formula, space group, method, cell volume per atom [Å³ per atom]
Hf2BiNaO6, P4mm, DFT-PBEsol, 13.8